{"compound": "trigonal Sr4Ta2O9", "space_group": "P-3c1", "method": "r²SCAN", "m*_DOS (electrons) [m_e]": 0.62, "effective density of states in the conduction band at 300 K [per cm³]": 1.2e+19, "E_CB2 − E_CB1 [eV]": 0.34, "hole eff. mass [m_e]": 22, "hole density-of-states effective mass [m_e]": 14, "300 K effective density of valence-band states NV [per cm³]": 1.4e+21}
{"compound": "CsLiCeBr6", "space_group": "P-31c", "method": "HSE", "calculated lowest direct bandgap [eV]": 2.68, "calculated band-gap energy (incl. SOC) [eV]": 2.47, "calculated direct gap Eg,dir with spin-orbit coupling included [eV]": 2.48}